{"compound": "N_O near the a-SiO₂/a-InGaZnO₄ interface", "system": "site with 1 Ga, 1 In and 1 Zn neighbors in amorphous InGaZnO₄, 6.5 Å away from interface 1", "method": "r²SCAN", "remark": "one site in one model; a metastable level in HSE06; the glass itself may hold the carrier; includes a wider rearrangement of the stack; its depth differs with its charge; the same calculation in HSE06 missed its lab check", "transition level above valence band of amorphous InGaZnO4 (+2/+1) [eV]": 1.47, "transition level above valence band of amorphous InGaZnO4 (+1/0) [eV]": 1.03}
{"compound": "near-interface O vacancy with added NH, for a-Al₂O₃ on a-InGaZnO₄", "system": "1.5 Å into the a-InGaZnO₄ from interface 1", "method": "r²SCAN", "remark": "one site in one model; a metastable level in HSE06; the glass itself may hold the carrier; the passivant doesn't stay bonded at the defect; includes a wider rearrangement of the stack; an unsure charge correction; the same calculation in HSE06 missed its lab check", "transition level above valence band of amorphous InGaZnO4 (+5/+4) [eV]": 1.48, "transition level above valence band of amorphous InGaZnO4 (+4/+3) [eV]": 0.82}